{"compound": "slab model of the monoclinic Hf0.5Zr0.5O2 (001) surface (P21/c, free-standing, 6 cation layers)", "system": "Hf and Zr in alternate planes, 2×1 cell, bare, doped with 1 Ta for Hf and 1 N for O per 53 Å² cell, dopants in the middle layers", "method": "r2SCAN on r2SCAN+rVV10 geometries", "remark": "not checked against measurements", "solution energy, taking up monoclinic TaON and giving off monoclinic HfO2 [eV per Ta]": 0.488}
{"compound": "a free-standing (001) film of 6 cation layers cut from polar orthorhombic (Pca21) ZrO2", "system": "polar axis c, 1×2 cell, with 2 × (OH⁻ added on the positive face and H⁺ added on the negative face), doped with 1 Ta for Zr and 1 N for O per 53 Å² cell, dopants in the outermost cation layer at the polarization's negative face", "method": "r2SCAN on r2SCAN+rVV10 geometries", "remark": "not checked against measurements", "solution energy, taking up monoclinic TaON and giving off monoclinic ZrO2 [eV per Ta]": -0.609}